We ran DFT-PBEsol on thortveitite-type scandium pyrogermanate (external pressure of 12 GPa) and found that its median photon energy hν for optical transitions is 9.008 eV.